Simulation summary

compound & symmetry & measured & method & remark & calculated band gap [eV] \\
\hline
Y3SbTe2 & P-3m1 & - & HSE06 & - & 0.00 \\
AuPdSn$_4$ & P4/mmm & - & r2SCAN & - & 0.00 \\
B$_2$BiLiO$_5$ & C2/c & - & r2SCAN & - & 3.99 \\
MnO$_6$Sn$_2$Zn & R3 & - & HSE06 & - & 2.13 \\
AuCr$_2$S$_4$ & Fd$\bar{3}$m & - & r2SCAN & - & 0.00 \\
AgCl$_4$CuRb$_2$ & Fddd & - & HSE06 & - & 3.53 \\
Ac$_2$MgO$_6$Ru & Fm$\bar{3}$m & - & HSE06 & - & 1.65 \\
BaNbO$_4$Sr & I4mm & - & HSE06 & - & 0.00 \\
Ba$_2$Ga$_2$Sn$_2$Sr & Immm & - & HSE06 & - & 0.00 \\
Ba$_2$BiO$_6$Sm & R$\bar{3}$ & - & HSE06 & 4f levels left out & 3.71 \\
NbW$_3$ & P4/mmm & - & r2SCAN & - & 0.00 \\
AgMnPd$_2$ & P4/mmm & - & r2SCAN & - & 0.00 \\
Br$_6$Cs$_5$Tl & C2/m & - & r²SCAN+rVV10 & - & 4.66 \\
As$_2$Cr$_3$Fe$_3$Si & P$\bar{6}$2m & - & HSE06 & - & 0.00 \\
InS$_8$Ti$_5$ & C2/m & - & HSE06 & - & 0.48 \\
PdPtSi & P-62m & - & HSE06 & - & 0.00 \\
Bi$_2$S$_5$Zr & Cmcm & - & r²SCAN+rVV10 & - & 1.40 \\
silicon carbide & P3m1 & SiC (4H, P63mc): band gap 3.3 eV (approximate) & HSE06 & - & 2.63 \\
AlO$_6$Sc$_3$ & Cmc2$_1$ & - & HSE06 & - & 5.99 \\
LaO$_6$SbZr & P312 & - & r2SCAN & - & 3.98 \\
germanium telluride & R$\bar{3}$m & GeTe (amorphous): optical gap 0.7 eV (298 K, Tauc extrapolation, optical absorption) & HSE06 & - & 0.00 \\
C$_{18}$H$_{18}$N$_4$O$_6$ & P1 & - & r²SCAN+rVV10 & - & 1.74 \\
Na4ThMo4O16 & I41/a & - & HSE06 & - & 5.42 \\
C$_9$H$_{14}$BrCl$_3$ & P$\bar{1}$ & - & HSE06 & - & 5.53 \\